Within MACE-MPA-0 (machine-learned potential), an atomically thin sheet of NbMo3O8 (remark: doubtful: the cell and its end members may not have kept one structure) is found to have an alloy formation energy referenced to the corresponding MoO2 and NbO2 sheets of 6.619 meV atom⁻¹.